First-principles data

compound	symmetry	functional	result
rock-salt MgS	Fm-3m	r2SCAN meta-GGA	hole effective mass in the Fröhlich model 1.1 mₑ; electron Fröhlich mass 0.35 mₑ
O₉Pb₃Ti₂Zr	Cm	r2SCAN meta-GGA	hole effective mass in the Fröhlich model 0.62 mₑ; electron Fröhlich mass 1.3 mₑ
B-O₅Ta₂	-	r2SCAN meta-GGA	hole effective mass in the Fröhlich model 4.3 mₑ; electron Fröhlich mass 2.8 mₑ
Ag₂GeHgS₃Te	Cm	r2SCAN meta-GGA	hole effective mass in the Fröhlich model 0.88 mₑ; electron Fröhlich mass 0.11 mₑ
CaPZn	C2/m	r2SCAN meta-GGA	hole effective mass in the Fröhlich model 1.1 mₑ; electron Fröhlich mass 0.58 mₑ
Hg3BeS4	I-42m	r2SCAN meta-GGA	hole effective mass in the Fröhlich model 0.51 mₑ; electron Fröhlich mass 0.11 mₑ
AlIn₃Sb₄	P4̄3m	r2SCAN meta-GGA	hole effective mass in the Fröhlich model 0.37 mₑ; electron Fröhlich mass 0.039 mₑ
Al₅CuSe₈	C2	r2SCAN meta-GGA	hole effective mass in the Fröhlich model 1.9 mₑ; electron Fröhlich mass 0.27 mₑ
FOY	P2₁/c	r2SCAN meta-GGA	hole effective mass in the Fröhlich model 2.8 mₑ; electron Fröhlich mass 0.55 mₑ
CdOPrSb	P4/nmm	r2SCAN meta-GGA	hole effective mass in the Fröhlich model 0.61 mₑ; electron Fröhlich mass 1.5 mₑ
O₇PbTi₃	P2₁/m	r2SCAN meta-GGA	hole effective mass in the Fröhlich model 3.7 mₑ
zincblende AlP	F4̄3m	r2SCAN meta-GGA	hole effective mass in the Fröhlich model 0.74 mₑ; electron Fröhlich mass 0.35 mₑ
BFN₂Sr₂	Pnma	r2SCAN meta-GGA	hole effective mass in the Fröhlich model 1.4 mₑ; electron Fröhlich mass 0.46 mₑ
AlPSi	R3m	r2SCAN meta-GGA	hole effective mass in the Fröhlich model 0.52 mₑ; electron Fröhlich mass 0.56 mₑ
CaGe₂O₅	Pbam	r2SCAN meta-GGA	hole effective mass in the Fröhlich model 7.4 mₑ; electron Fröhlich mass 0.33 mₑ
LiNbO3-type ZnSnO3	R3c	r2SCAN meta-GGA	hole effective mass in the Fröhlich model 3.4 mₑ; electron Fröhlich mass 0.23 mₑ